{"compound": "MgO", "space_group": "Fm-3m", "system": "P on Mg's site, charge +1, no free-carrier scattering, 1e20 defects/cm³, 300 K, relaxation-time approximation", "method": "r2SCAN + T-matrix and Boltzmann transport", "remark": "this method missed its lab check on dopants that give free carriers; the defect's scattering is probably a little low", "phonon frequency f_50 at 50% of the accumulated κ_ph [THz]": 5.2, "phonon mean free path (MFP) at which cumulative κ reaches 50% of the total [nm]": 31}
{"compound": "monoclinic HfO2", "space_group": "P21/c", "system": "interstitial Ni, charge +2, no free-carrier scattering, 1e20 defects/cm³, 300 K, relaxation-time approximation", "method": "r2SCAN + T-matrix and Boltzmann transport", "remark": "this method missed its lab check on dopants that give free carriers; the defect's scattering is probably a little low; the host's anharmonic force constants fit less well than usual", "phonon frequency f_50 at 50% of the accumulated κ_ph [THz]": 2.2, "phonon mean free path (MFP) at which cumulative κ reaches 50% of the total [nm]": 41}
{"compound": "diamond-cubic Ge", "space_group": "Fd-3m, #227", "system": "point defect F(i), -1 charge state, 1 × 10²⁰ defects per cm³, at 300 K within the relaxation time approximation, excluding scattering by free carriers", "method": "r2SCAN + T-matrix and Boltzmann transport", "remark": "this method missed its lab check on dopants that give free carriers", "phonon frequency f_50 at 50% of the accumulated κ_ph [THz]": 1.3, "phonon mean free path (MFP) at which cumulative κ reaches 50% of the total [nm]": 550}
{"compound": "alpha-Al2O3", "system": "vacant O lattice site, defect charge q = 0, n_def = 1 × 10^20 cm^-3, T = 300 K, RTA solution", "method": "HSE06 (partly with r2SCAN force constants) + T-matrix and Boltzmann transport", "remark": "the same calculation in r2SCAN missed its lab check; a lower structure may have been missed; this charge state may not be the stable one", "phonon frequency f_50 at 50% of the accumulated κ_ph [THz]": 4.5, "phonon mean free path (MFP) at which cumulative κ reaches 50% of the total [nm]": 53}
{"compound": "IGZO (ZnInGaO4)", "space_group": "R3m", "system": "Er incorporated on the In sublattice, ordered model, neutral, 1e20 defects/cm³, 300 K, relaxation-time approximation", "method": "HSE06 (partly with r2SCAN force constants) + T-matrix and Boltzmann transport", "remark": "the same calculation in r2SCAN missed its lab check; the real, disordered material conducts heat much less well", "phonon frequency f_50 at 50% of the accumulated κ_ph [THz]": 1.7, "phonon mean free path (MFP) at which cumulative κ reaches 50% of the total [nm]": 180}
{"compound": "wurtzite GaN", "space_group": "P63mc", "system": "Gd on Ga's site, neutral, 1e20 defects/cm³, 300 K, relaxation-time approximation", "method": "PBEsol (partly with r2SCAN force constants) + T-matrix and Boltzmann transport", "remark": "the same calculation in r2SCAN missed its lab check; from a small supercell, whose images affect the defect strongly", "phonon frequency f_50 at 50% of the accumulated κ_ph [THz]": 3.5, "phonon mean free path (MFP) at which cumulative κ reaches 50% of the total [nm]": 140}
{"compound": "zincblende BP", "system": "point defect Sb(B), +2 charge state, 1 × 10²⁰ defects per cm³, at 300 K within the relaxation time approximation, excluding scattering by free carriers", "method": "HSE06 (partly with r2SCAN force constants) + T-matrix and Boltzmann transport", "remark": "the same calculation in r2SCAN missed its lab check on dopants that give free carriers; from a small supercell, whose images affect the defect strongly", "phonon frequency f_50 at 50% of the accumulated κ_ph [THz]": 6.1, "phonon mean free path (MFP) at which cumulative κ reaches 50% of the total [nm]": 95}
{"compound": "zincblende ZnTe", "system": "point defect Cd(Zn), defect charge q = 0, n_def = 1 × 10^20 cm^-3, T = 300 K, RTA solution", "method": "r2SCAN + T-matrix and Boltzmann transport", "remark": "this method missed its lab check; a lower structure may have been missed; this charge state may not be the stable one", "phonon frequency f_50 at 50% of the accumulated κ_ph [THz]": 0.93, "phonon mean free path (MFP) at which cumulative κ reaches 50% of the total [nm]": 400}